PtCuCl<sub>4</sub> [C2/c]; r²SCAN+rVV10; hole mass along an axis tilted 20° from [10−1]: 1.1 m_0; hole mass along an axis tilted 8° from [101]: 2.5 m_0; m<sub>h</sub>* along b: 3.6 m_0
YBaKB<sub>6</sub>O<sub>12</sub> [R3]; DFT (r2SCAN); basal-plane hole effective mass: 6.9 m_0; hole effective mass along [001]: 39 m_0
Be2MnBr6 [Ibam]; r²SCAN+U+rVV10; hole mass along the a-axis: 2.0 m_0; m<sub>h</sub>* along b: 3.5 m_0; hole effective mass along [001]: 6.0 m_0
Li2CaPbF8 [I-4]; DFT (r2SCAN); basal-plane hole effective mass: 22 m_0; hole effective mass along [001]: 3.9 m_0
Ba$_{2}$Cu(BO$_{3}$)$_{2}$ [C2/m, No. 12]; DFT (r2SCAN); m<sub>h</sub>* along b: 2.9 m_0
CrBiRbI<sub>6</sub> [C2]; r²SCAN+U+rVV10; hole effective mass at 14° from the c axis: 30 m_0
CuMgP [P4/nmm]; DFT (r2SCAN); basal-plane hole effective mass: 0.23 m_0; hole effective mass along [001]: 0.45 m_0
TaCa<sub>2</sub>N<sub>3</sub> [Cmc2<sub>1</sub>]; DFT (r2SCAN); hole effective mass along [001]: 2.6 m_0; hole mass along the a-axis: 5.1 m_0; m<sub>h</sub>* along b: 9.7 m_0
Sr4N2IF [R-3m]; DFT (r2SCAN); basal-plane hole effective mass: 9.9 m_0
PuY<sub>3</sub>Li<sub>4</sub>Se<sub>8</sub> [R-3m]; DFT (r2SCAN); basal-plane hole effective mass: 5.1 m_0
RuLu<sub>3</sub>O<sub>7</sub> [Amm2]; DFT (r2SCAN); hole effective mass along [001]: 8.8 m_0; m<sub>h</sub>* along b: 9.6 m_0; hole mass along the a-axis: 25 m_0
RhSr<sub>2</sub>H<sub>5</sub> [I4mm]; DFT (r2SCAN); basal-plane hole effective mass: 1.7 m_0; hole effective mass along [001]: 1.7 m_0
Sr12Ti8O27 [P-1]; r²SCAN+U; effective mass of holes in the [110] direction: 0.40 m_0; hole mass along an axis tilted 9° from [1−10]: 5.5 m_0
PtAg<sub>2</sub>F<sub>6</sub> [P4<sub>2</sub>/mnm]; DFT (r2SCAN); basal-plane hole effective mass: 4.1 m_0; hole effective mass along [001]: 12 m_0
HfAg<sub>2</sub>Fr<sub>2</sub>Se<sub>4</sub> [C222]; r²SCAN+rVV10; hole mass along the a-axis: 0.59 m_0; hole effective mass along [001]: 0.67 m_0; m<sub>h</sub>* along b: 31 m_0
InLaTeO<sub>6</sub> [P312]; DFT (r2SCAN); basal-plane hole effective mass: 5.4 m_0; hole effective mass along [001]: 3.9 m_0
AgTeO<sub>3</sub> [P2<sub>1</sub>/c]; DFT (r2SCAN); effective mass of holes at 19° to the bc-plane normal: 4.8 m_0; hole effective mass at 19° from the c axis: 5.6 m_0; m<sub>h</sub>* along b: 6.1 m_0
OsNa<sub>2</sub>F<sub>6</sub> [P-31m]; DFT (r2SCAN); basal-plane hole effective mass: 42 m_0
Ni<sub>3</sub>OF<sub>5</sub> [Pmn2<sub>1</sub>]; r²SCAN+U; hole effective mass along [001]: 2.2 m_0; hole mass along the a-axis: 3.8 m_0; m<sub>h</sub>* along b: 26 m_0
PaMg<sub>2</sub>Tl<sub>3</sub>Se<sub>6</sub> [C2/m]; r²SCAN+rVV10; hole effective mass m<sub>h</sub>* normal to the (001) plane: 0.27 m_0; hole mass along the a-axis: 1.4 m_0; m<sub>h</sub>* along b: 1.5 m_0
MoWTe<sub>3</sub>Se [P-6m2]; r²SCAN+rVV10; basal-plane hole effective mass: 0.57 m_0
GeSb<sub>4</sub>S<sub>7</sub> [P2<sub>1</sub>/m]; r²SCAN+rVV10; m<sub>h</sub>* along b: 0.95 m_0; hole mass along the a-axis: 1.1 m_0; hole effective mass m<sub>h</sub>* normal to the (001) plane: 6.0 m_0
PuCaLi<sub>2</sub>S<sub>4</sub> [I-4m2]; DFT (r2SCAN); basal-plane hole effective mass: 6.0 m_0; hole effective mass along [001]: 2.7 m_0
CuLi<sub>2</sub>Br<sub>4</sub> [C2/m]; DFT (r2SCAN); hole mass along an axis tilted 3° from [10−1]: 2.0 m_0; m<sub>h</sub>* along b: 2.6 m_0; hole effective mass m<sub>h</sub>* at 28° from the (001) normal: 5.0 m_0
NiCuF<sub>5</sub> [Immm]; r²SCAN+U; hole effective mass along [001]: 2.6 m_0; m<sub>h</sub>* along b: 18 m_0
AlSrF<sub>5</sub> [P2<sub>1</sub>2<sub>1</sub>2<sub>1</sub>]; DFT (r2SCAN); hole mass along the a-axis: 4.8 m_0; m<sub>h</sub>* along b: 9.5 m_0; hole effective mass along [001]: 15 m_0
olivine CdLiPO<sub>4</sub>; DFT (r2SCAN); m<sub>h</sub>* along b: 2.6 m_0; hole mass along the a-axis: 3.1 m_0; hole effective mass along [001]: 4.0 m_0
MnMg<sub>6</sub>CaO<sub>8</sub> [P4/mmm]; r²SCAN+U; basal-plane hole effective mass: 6.7 m_0; hole effective mass along [001]: 0.90 m_0
Mo<sub>2</sub>KCs<sub>3</sub>S<sub>8</sub> [P-3m1]; r²SCAN+rVV10; basal-plane hole effective mass: 1.9 m_0; hole effective mass along [001]: 6.0 m_0
Ag<sub>5</sub>Y<sub>2</sub>F<sub>12</sub> [C2/m]; DFT (r2SCAN); m<sub>h</sub>* along b: 44 m_0; m<sub>h</sub> at 14° to [100]: 49 m_0
SrGdCuSe2S [Cmcm]; DFT (r2SCAN); hole mass along the a-axis: 0.63 m_0; m<sub>h</sub>* along b: 1.2 m_0; hole effective mass along [001]: 1.9 m_0
C<sub>8</sub>H<sub>9</sub>I<sub>3</sub>O<sub>2</sub>Te [P-1]; r²SCAN+rVV10; hole effective mass at 6° from the c axis: 0.48 m_0; hole effective mass m<sub>h</sub>* at 21° from [010]: 5.2 m_0